Calculations on gaseous ZrCl2(OH)2 (name: dichlorodihydroxozirconium) with ωB97M-V//ωB97X-D3(BJ) (remark: not checked against measurements) yield a vertical ionization energy of 11.33 eV, an adiabatic ionization energy of 10.52 eV, an adiabatic electron affinity of 0.52 eV and an anion vertical detachment energy of 1.69 eV.
With ωB97M-V//ωB97X-D3(BJ), we obtain for gaseous In(vinyl) (name: vinylindium) (remark: not checked against measurements) a vertical ionization energy of 7.73 eV, an adiabatic ionization energy of 7.51 eV, a vertical electron affinity of 0.11 eV, an adiabatic electron affinity of 0.21 eV and an anion vertical detachment energy of 0.21 eV.
With ωB97M-V//ωB97X-D3(BJ), we obtain for gaseous HfCl(OH) (name: chloro(hydroxo)hafnium) (remark: not checked against measurements; the spin-orbit correction may lower a closed shell slightly too much) a vertical ionization energy of 7.71 eV, an adiabatic ionization energy of 7.18 eV, a vertical electron affinity of 0.56 eV and an adiabatic electron affinity of 0.69 eV.
With CCSD(T)//ωB97X-D3(BJ), we obtain for gaseous SiMe2(SMe) (name: (methanethiolato)dimethylsilicon) (remark: not checked against measurements) a vertical ionization energy of 7.10 eV, an adiabatic ionization energy of 6.06 eV, a vertical electron affinity of 0.67 eV, an adiabatic electron affinity of 1.37 eV and an anion vertical detachment energy of 2.04 eV.
With B2GP-PLYP-D3(BJ)//ωB97X-D3(BJ), we obtain for gaseous BeCl (name: beryllium monochloride) (remark: not checked against measurements) a vertical ionization energy of 8.79 eV, an adiabatic ionization energy of 8.70 eV, a vertical electron affinity of 0.95 eV, an adiabatic electron affinity of 1.04 eV and an anion vertical detachment energy of 1.17 eV.
Calculations on gaseous Mn(CO)4 (name: tetracarbonylmanganese) with r2SCAN-D4//ωB97X-D3(BJ) (remark: not checked against measurements; a ground state's spin is unsure) yield a vertical ionization energy of 7.92 eV and a vertical electron affinity of 1.74 eV.
With r2SCAN-D4//ωB97X-D3(BJ), we obtain for gaseous CHF=CF (name: 1,2-difluorovinyl radical) (remark: not checked against measurements) a vertical ionization energy of 10.28 eV, a vertical electron affinity of 1.02 eV and an anion vertical detachment energy of 2.40 eV.
Calculations on gaseous CoF(OH) (name: fluoro(hydroxo)cobalt) with r2SCAN-D4//ωB97X-D3(BJ) (remark: not checked against measurements; not a one-electron transition, so may not be a spectrum's first strong band) yield a vertical ionization energy of 9.90 eV.
With PBE0-D3(BJ)//ωB97X-D3(BJ), we obtain for gaseous YI (name: yttrium monoiodide) (remark: not checked against measurements) a vertical ionization energy of 6.20 eV, an adiabatic ionization energy of 6.21 eV and an adiabatic electron affinity of 0.99 eV.
With PBE0-D3(BJ)//ωB97X-D3(BJ), we obtain for gaseous Al(CF3)Cl2 (name: dichloro(trifluoromethyl)aluminium) a vertical ionization energy of 11.47 eV and an adiabatic ionization energy of 10.34 eV.
Calculations on gaseous Zr(NMe2)(OH) (name: (dimethylamido)(hydroxo)zirconium) with B2GP-PLYP-D3(BJ)//ωB97X-D3(BJ) (remark: not checked against measurements; a ground state's spin is unsure) yield a vertical ionization energy of 5.88 eV and an adiabatic ionization energy of 5.56 eV.
Calculations on gaseous SiCl2(PMe3) (name: dichloro(trimethylphosphine)silicon) with ωB97M-V//ωB97X-D3(BJ) (remark: not checked against measurements) yield a vertical ionization energy of 7.82 eV, an adiabatic ionization energy of 7.16 eV, an adiabatic electron affinity of 0.13 eV and an anion vertical detachment energy of 2.03 eV.
Calculations on gaseous ZrCl(NH2)2 (name: diamidochlorozirconium) with CCSD(T)//ωB97X-D3(BJ) (remark: not checked against measurements) yield a vertical ionization energy of 6.55 eV, an adiabatic ionization energy of 6.48 eV, a vertical electron affinity of 0.50 eV, an adiabatic electron affinity of 0.64 eV and an anion vertical detachment energy of 0.75 eV.
Calculations on gaseous SbO(OH) (name: hydroxooxoantimony) with r2SCAN-D4//ωB97X-D3(BJ) (remark: not checked against measurements) yield a vertical ionization energy of 9.98 eV, an adiabatic ionization energy of 9.68 eV, a vertical electron affinity of 1.12 eV, an adiabatic electron affinity of 1.37 eV and an anion vertical detachment energy of 1.43 eV.
Calculations on gaseous GeF(NH2)2 (name: diamidofluorogermanium) with r2SCAN-D4//ωB97X-D3(BJ) (remark: not checked against measurements) yield a vertical ionization energy of 8.54 eV, an adiabatic ionization energy of 7.22 eV, a vertical electron affinity of 1.22 eV, an adiabatic electron affinity of 2.00 eV and an anion vertical detachment energy of 2.81 eV.
With r2SCAN-D4//ωB97X-D3(BJ), we obtain for gaseous AlEt2 (name: diethylaluminium) (remark: not checked against measurements) a vertical ionization energy of 6.90 eV, a vertical electron affinity of 0.55 eV, an adiabatic electron affinity of 0.84 eV and an anion vertical detachment energy of 1.04 eV.
Calculations on gaseous InCl2(NH2) (name: amidodichloroindium) with B2GP-PLYP-D3(BJ)//ωB97X-D3(BJ) (remark: not checked against measurements) yield a vertical ionization energy of 10.20 eV, an adiabatic ionization energy of 9.35 eV, a vertical electron affinity of 0.57 eV, an adiabatic electron affinity of 1.75 eV and an anion vertical detachment energy of 3.00 eV.
Calculations on gaseous ZrCl(NH2) (name: amidochlorozirconium) with PBE0-D3(BJ)//ωB97X-D3(BJ) (remark: not checked against measurements; a ground state's spin is unsure) yield a vertical ionization energy of 6.81 eV, an adiabatic ionization energy of 6.54 eV, a vertical electron affinity of 0.71 eV and an adiabatic electron affinity of 0.81 eV.
Calculations on gaseous HN3 (name: hydrazoic acid) with B2GP-PLYP-D3(BJ)//ωB97X-D3(BJ) yield a vertical ionization energy of 10.91 eV and an adiabatic ionization energy of 10.80 eV.
Calculations on gaseous In(OiPr)3 (name: triisopropoxoindium) with r2SCAN-D4//ωB97X-D3(BJ) (remark: not checked against measurements) yield a vertical ionization energy of 8.49 eV, an adiabatic ionization energy of 8.25 eV, an adiabatic electron affinity of 1.50 eV and an anion vertical detachment energy of 2.33 eV.
Calculations on gaseous ZnMe(NEtMe) (name: (ethylmethylamido)(methyl)zinc) with B2GP-PLYP-D3(BJ)//ωB97X-D3(BJ) (remark: not checked against measurements) yield a vertical ionization energy of 7.47 eV and an adiabatic ionization energy of 7.26 eV.
With CCSD(T)//ωB97X-D3(BJ), we obtain for gaseous AlFI2 (name: fluorodiiodoaluminium) a vertical ionization energy of 10.00 eV and an adiabatic ionization energy of 9.80 eV.
Calculations on gaseous SeH(iPr) (name: hydrido(isopropyl)selenium) with CCSD(T)//ωB97X-D3(BJ) yield a vertical ionization energy of 8.77 eV.
With ωB97M-V//ωB97X-D3(BJ), we obtain for gaseous ZrCl(NMe2) (name: chloro(dimethylamido)zirconium) (remark: not checked against measurements; a ground state's spin is unsure) a vertical ionization energy of 6.33 eV, an adiabatic ionization energy of 6.13 eV, a vertical electron affinity of 0.80 eV and an adiabatic electron affinity of 0.92 eV.
Calculations on gaseous MoH5 (name: molybdenum pentahydride) with r2SCAN-D4//ωB97X-D3(BJ) (remark: not checked against measurements) yield a vertical ionization energy of 9.07 eV, an adiabatic ionization energy (the cation is rearranged) of 7.69 eV, a vertical electron affinity of 0.86 eV, an adiabatic electron affinity of 1.48 eV and an anion vertical detachment energy of 2.51 eV.
With r2SCAN-D4//ωB97X-D3(BJ), we obtain for gaseous Rh(CO)(NH3) (name: ammine(carbonyl)rhodium) (remark: not checked against measurements) a vertical ionization energy of 6.99 eV, a vertical electron affinity of 0.79 eV, an adiabatic electron affinity of 0.97 eV and an anion vertical detachment energy of 1.03 eV.
Calculations on gaseous InMe2(iBu) (name: isobutyldimethylindium) with PBE0-D3(BJ)//ωB97X-D3(BJ) (remark: not checked against measurements) yield a vertical ionization energy of 8.34 eV, an adiabatic ionization energy of 7.41 eV, an adiabatic electron affinity of 0.29 eV and an anion vertical detachment energy of 1.01 eV.
Calculations on gaseous MnF3 (name: manganese trifluoride) with r2SCAN-D4//ωB97X-D3(BJ) (remark: not checked against measurements; the double hybrid and the other functionals disagree) yield a vertical ionization energy of 11.75 eV.
Calculations on gaseous Ni(CO)3(PH3) (name: tricarbonyl(phosphine)nickel) with r2SCAN-D4//ωB97X-D3(BJ) (remark: not checked against measurements; the double hybrid and the other functionals disagree) yield a vertical ionization energy of 8.36 eV and an adiabatic ionization energy of 8.20 eV.
With PBE0-D3(BJ)//ωB97X-D3(BJ), we obtain for gaseous Fe(OAc)2 (name: bis(acetato)iron) (remark: not checked against measurements) a vertical ionization energy of 8.48 eV, an adiabatic ionization energy of 7.98 eV, a vertical electron affinity of 0.22 eV, an adiabatic electron affinity (the anion is rearranged) of 0.79 eV and an anion vertical detachment energy (the anion is rearranged) of 1.96 eV.
With r2SCAN-D4//ωB97X-D3(BJ), we obtain for gaseous MoF2Cl2 (name: dichlorodifluoromolybdenum) (remark: not checked against measurements) a vertical ionization energy of 9.05 eV, an adiabatic ionization energy of 8.82 eV, a vertical electron affinity of 1.22 eV, an adiabatic electron affinity of 2.34 eV and an anion vertical detachment energy of 3.33 eV.
Calculations on gaseous TiCl2(NEt2) (name: dichloro(diethylamido)titanium) with PBE0-D3(BJ)//ωB97X-D3(BJ) (remark: not checked against measurements) yield a vertical ionization energy of 7.63 eV, an adiabatic ionization energy (the cation is rearranged) of 7.22 eV, a vertical electron affinity of 0.77 eV, an adiabatic electron affinity of 1.24 eV and an anion vertical detachment energy of 1.70 eV.